First-principles data

Q: What does r2SCAN+rVV10 give for C22H30CuN4O14S2 (P-1, triclinic)?
A: The quadrupole coupling size (S) is 1.52 MHz and the highest NQR line (S) is 0.816 MHz.

Task: estimate the DFT (r2SCAN) result for Ac5Sn2O12 (C2/m, monoclinic).
Answer: states at the Fermi level 0.54 per eV per atom

Q: What does DFT (r2SCAN) give for AcCuTeO6 (P312, trigonal)?
A: The formation energy is -1.82 eV per atom.

Task: estimate the DFT (r2SCAN) result for NiCu (Pmmn, orthorhombic).
Answer: plasma frequency 4.50 eV, rms Fermi velocity 2.72 ×10⁵ m/s, resistivity times mean free path 8.24 ×10⁻¹⁶ Ω m², lowest plasma frequency 4.27 eV, highest plasma frequency 4.64 eV and resistivity times mean free path along best axis 6.54 ×10⁻¹⁶ Ω m²